When Si at the Σ13 (510)[001] symmetric tilt grain boundary in fcc Al (substituting for Al, 2.46 solute atoms per nm²) is calculated with r²SCAN, the shortest Si-Al distance is 2.60 Å and the expansion normal to the boundary, relative to the clean one is -0.17 Å.